Simulation summary

* monoclinic InCu3Ag2 (Cm, #8), (010)-oriented surface, film thickness 6.1 Å: r2SCAN electronic DOS in a window of about ±0.2 eV centered on the Fermi energy 0.327 states/eV per atom
* orthorhombic Zn3Ca2Ge (Pmc21, #26), (110)-oriented surface, film thickness 7.6 Å: PBEsol electronic DOS in a window of about ±0.2 eV centered on the Fermi energy 0.613 states/eV per atom
* tetragonal Al3CuAg3 (I4mm, #107), (110)-oriented surface, film thickness 6.3 Å: vdW-DF-cx (remark: doubtful) electronic DOS in a window of about ±0.2 eV centered on the Fermi energy 0.344 states/eV per atom
* CmAs, thin (001)-oriented layer, ~12 Å thick, outermost Cm replaced by Y: TM electronic DOS in a window of about ±0.2 eV centered on the Fermi energy 0.094 states/eV per atom, spin polarization P close to the Fermi level 55.15 %, maximum atom-resolved spin moment 6.702 μB